DFT results

r2SCAN+U predicts that the (001) surface of CaFe₂P₄O₁₄ (P-1, triclinic) (top layer a half layer of CaFe, then O) has an occupied surface-state energy referenced to the valence band top of 0.67 eV, an E_CBM − ESS (lowest unoccupied surface state) of 0.24 eV and a direction-averaged surface stress (tensile positive) of 0.5 N/m. r²SCAN predicts that the (31-40) surface of InBa₃Cl₃F₆ (P6₃/m, hexagonal) (top layer 2 Cl, then BaCl (out of BaClF₆), 2 F (out of BaClF₆), Ba, Ba, In, 2 Cl, BaClF₄ (out of BaClF₆), 6 F (out of BaClF₆) and Ba) has an occupied surface-state energy referenced to the valence band top of 0.11 eV and a direction-averaged surface stress (tensile positive) of 0.5 N/m. r²SCAN gives the (010) surface of ZrMnSr₂S₅ (Cmc2₁, orthorhombic) (top layer a half layer of S, then MnS) an occupied surface-state energy referenced to the valence band top of 0.81 eV and a direction-averaged surface stress (tensile positive) of 0.6 N/m. r²SCAN predicts that the (110) surface of KYW2O8 (C2/c) (ending in O over 2 O) has an occupied surface-state energy referenced to the valence band top of 0.41 eV and a direction-averaged surface stress (tensile positive) of 1.2 N/m. r²SCAN gives the (112) surface of MgB₂C₂ (Cmce, orthorhombic) (top layer a half layer of B₄C₂, then C) an occupied surface-state energy referenced to the valence band top of 0.41 eV, an E_CBM − ESS (lowest unoccupied surface state) of 0.17 eV and a direction-averaged surface stress (tensile positive) of 0.3 N/m. r²SCAN gives the (11-20) surface of hexagonal gallium(III) sulfide (P6₁, hexagonal) (top layer Ga₅S₉, then Ga) an occupied surface-state energy referenced to the valence band top of 1.05 eV and a direction-averaged surface stress (tensile positive) of 0.0 N/m. r²SCAN gives the (010) surface of Li2Ti6O13 (C2/m) (ending in Li2Ti6O13 over Li2Ti6O13) an occupied surface-state energy referenced to the valence band top of 0.36 eV and a direction-averaged surface stress (tensile positive) of 2.0 N/m. r²SCAN predicts that the (01-12) surface of barium hexafluorosilicate (R-3m, rhombohedral) (top layer a half layer of F, then 2 F and BaSi) has an occupied surface-state energy referenced to the valence band top of 0.55 eV, an E_CBM − ESS (lowest unoccupied surface state) of 1.02 eV and a direction-averaged surface stress (tensile positive) of 0.9 N/m. r2SCAN+rVV10 gives the (10-11) surface of MnPSe3 (R-3) (ending in P over Se) an occupied surface-state energy referenced to the valence band top of 0.20 eV, an E_CBM − ESS (lowest unoccupied surface state) of 0.78 eV and a direction-averaged surface stress (tensile positive) of 0.5 N/m. r²SCAN predicts that the (100) surface of TiGaLaO₅ (C2/c, monoclinic) (top layer O, then O and LaGaTiO) has an occupied surface-state energy referenced to the valence band top of 0.33 eV and a direction-averaged surface stress (tensile positive) of 2.4 N/m. r2SCAN+rVV10 gives the (110) surface of BiCs₃O₃ (P2₁3, cubic) (top layer O, then CsO₂) an occupied surface-state energy referenced to the valence band top of 0.45 eV, an E_CBM − ESS (lowest unoccupied surface state) of 0.24 eV and a direction-averaged surface stress (tensile positive) of 0.1 N/m. r²SCAN predicts that the (011) surface of lanthanum vanadate (P2₁/c, monoclinic) (top layer O, then O and LaV) has an occupied surface-state energy referenced to the valence band top of 0.15 eV and a direction-averaged surface stress (tensile positive) of 1.3 N/m. r²SCAN gives the (10-14) surface of ScRbO₂ (R-3m, rhombohedral) (top layer O, then RbSc) an occupied surface-state energy referenced to the valence band top of 0.18 eV and a direction-averaged surface stress (tensile positive) of 1.5 N/m. r2SCAN+U predicts that the (010) surface of CeB₂O₄Cl (P-1, triclinic) (top layer Cl, then Ce, O and O) has an occupied surface-state energy referenced to the valence band top of 0.10 eV and a direction-averaged surface stress (tensile positive) of -0.5 N/m. r²SCAN gives the (001) surface of SnGa₄O₈ (C2/m, monoclinic) (top layer O, then Ga) an occupied surface-state energy referenced to the valence band top of 1.26 eV and a direction-averaged surface stress (tensile positive) of 1.9 N/m. r2SCAN+rVV10 gives the (100) surface of Ba₃As₄ (Fdd2, orthorhombic) (top layer As, then As and 3 Ba) an occupied surface-state energy referenced to the valence band top of 0.25 eV and a direction-averaged surface stress (tensile positive) of -0.8 N/m. r²SCAN predicts that the (11-20) surface of La3AuSiS7 (P63) (ending in half a plane of Au2Si2S2 over S) has an occupied surface-state energy referenced to the valence band top of 0.11 eV and a direction-averaged surface stress (tensile positive) of 0.7 N/m. r²SCAN gives the (021) surface of VUCsO₆ (P2₁/c, monoclinic) (top layer a half layer of O, then Cs) an occupied surface-state energy referenced to the valence band top of 0.72 eV, an E_CBM − ESS (lowest unoccupied surface state) of 0.14 eV and a direction-averaged surface stress (tensile positive) of 0.3 N/m. r²SCAN gives the (110) surface of InGeSbO₆ (P4₂nm, tetragonal) (top layer 2 O, then O) an occupied surface-state energy referenced to the valence band top of 0.63 eV and a direction-averaged surface stress (tensile positive) of 0.5 N/m. r2SCAN+U gives the (01-1) surface of Fe₅P₄O₁₆ (P-1, triclinic) (top layer FeO, then O) an occupied surface-state energy referenced to the valence band top of 0.16 eV and a direction-averaged surface stress (tensile positive) of -0.1 N/m. r2SCAN+U gives the (0001) surface of chromium(III) sulfate (R-3, rhombohedral) (top layer CrO₃, then 3 O) an occupied surface-state energy referenced to the valence band top of 0.22 eV and a direction-averaged surface stress (tensile positive) of -0.1 N/m. r2SCAN+U gives the (101) surface of NbMnF₆ (P-1, triclinic) (top layer F, then 2 F) an occupied surface-state energy referenced to the valence band top of 0.26 eV and a direction-averaged surface stress (tensile positive) of 0.2 N/m. r²SCAN predicts that the (100) surface of CsSi(P2O7)F (P21) (ending in O over F, O and Si) has an occupied surface-state energy referenced to the valence band top of 1.51 eV and a direction-averaged surface stress (tensile positive) of -0.3 N/m. r²SCAN gives the (100) surface of cubic zirconium vanadate (Pa-3, cubic) (top layer O, then V) an occupied surface-state energy referenced to the valence band top of 0.44 eV and a direction-averaged surface stress (tensile positive) of 0.4 N/m. r²SCAN predicts that the (10-10) surface of SnAgLa₃S₇ (P6₃, hexagonal) (top layer S, then S and La) has an occupied surface-state energy referenced to the valence band top of 0.15 eV and a direction-averaged surface stress (tensile positive) of 0.9 N/m. r²SCAN predicts that the (110) surface of indium monosulfide (Pnnm, orthorhombic) (top layer S, then S and In) has an occupied surface-state energy referenced to the valence band top of 0.10 eV and a direction-averaged surface stress (tensile positive) of -0.3 N/m. r2SCAN+rVV10 predicts that the (331) surface of antifluorite potassium hexachloroplatinate (top layer 2 Cl (out of KCl₃), then KCl (out of KCl₃) and Pt) has an occupied surface-state energy referenced to the valence band top of 0.23 eV and a direction-averaged surface stress (tensile positive) of 0.0 N/m. r2SCAN+U gives the (10-1) surface of MnPO₄F (P-1, triclinic) (top layer O, then PO) an occupied surface-state energy referenced to the valence band top of 0.16 eV and a direction-averaged surface stress (tensile positive) of -0.3 N/m. r²SCAN gives the (100) surface of barium titanate (Amm2, orthorhombic) (top layer a half layer of BaO, then TiO₂) an occupied surface-state energy referenced to the valence band top of 0.10 eV and a direction-averaged surface stress (tensile positive) of 1.3 N/m. r²SCAN predicts that the (101) surface of alpha-bismuth tantalate (top layer Bi, then O) has an occupied surface-state energy referenced to the valence band top of 0.13 eV and a direction-averaged surface stress (tensile positive) of 2.9 N/m. r²SCAN gives the (001) surface of monoclinic strontium metaniobate (top layer 2 O, then Sr) an occupied surface-state energy referenced to the valence band top of 0.60 eV and a direction-averaged surface stress (tensile positive) of -1.0 N/m. r²SCAN gives the (201) surface of Ca₂SiB₂O₇ (P-42₁m, tetragonal) (top layer 2 O, then O) an occupied surface-state energy referenced to the valence band top of 0.43 eV, an E_CBM − ESS (lowest unoccupied surface state) of 0.79 eV and a direction-averaged surface stress (tensile positive) of 1.1 N/m.